Q: What does HSE give for Cu2ZnIn2S5 in No. 20?
A: The computed Eg^dir is 1.46 eV.

Task: estimate the r²SCAN result for a ScCu6Si2(1 1 3) slab in No. 123.
Answer: WF 4.5 eV

Q: What does r²SCAN+rVV10 give for an Y4CBi2(0 0 1) slab in No. 139?
A: The WF is 2.7 eV.

Task: estimate the r²SCAN, for the best-conducting or the mean polarisation result for Ti2Cu in No. 139 (remark: above a zero of ε1 at 0.47 eV that is too damped to count).
Answer: lowest plasmon energy for the electric field along the most conductive direction or averaged over directions 15.49 eV

Task: estimate the Eliashberg theory (on r²SCAN's linear response, with PBEsol's spin-orbit correction) result for Sr2PdHg in No. 225 (spin-orbit: if heavy).
Answer: ξ_clean (r²SCAN, incl. spin-orbit coupling correction, if any) 5279 nm and λ × mean-squared phonon energy from r2SCAN (SOC correction included, if any) 25 meV²

Task: estimate the Boltzmann equation in r²SCAN result for BaNb8O14 in Pbam.
Answer: wave-like tunneling fraction of the lattice thermal conductivity at 300 K calculated with r2SCAN 6.90 %, κL,max/κL,min at 300 K (r2SCAN, BTE) 1.46, lattice contribution to the thermal conductivity along the least conducting axis at 300 K, calculated by solving the BTE with the r²SCAN functional 5.38 W m⁻¹ K⁻¹, mode-averaged phonon linewidth normalized by frequency at 300 K with the r2SCAN meta-GGA 1.2 % and BTE-calculated mean phonon thermal conductivity κph at 300 K using the r²SCAN functional 6.52 W m⁻¹ K⁻¹

Task: estimate the r²SCAN result for tetragonal Mn2B.
Answer: magnetic moment 0.0 μB per atom

Q: What does r²SCAN+rVV10 give for pyrite-type SnN2?
A: The E_f is 0.2 eV/atom.

Task: estimate the r²SCAN result for LaAg10Zn2 in No. 12 (spin-orbit: if heavy).
Answer: 300 K resistivity of 8-nm-wide square nanowires from r2SCAN, corrected for spin-orbit interaction where applicable 30.7 μΩ cm

Task: estimate the HSE result for SrGa2Br6 in No. 146.
Answer: computed Eg^dir 4.22 eV

Q: What does HSE06, of the electrons alone, at long wavelengths give for Zn3Ta2O8 in No. 15?
A: The Δn is 0.063 and the real part of the refractive index is 1.958.

Task: estimate the r²SCAN result for a TiMoAl6(1 1 3) slab in No. 123.
Answer: WF 4.3 eV